Within r2SCAN, NaTlInNbTe4 [I222] (remark: doubtful) is found to have a ⟨ε∞⟩ of 9.805 and an orientationally averaged refractive index in the long-wavelength limit of 3.131.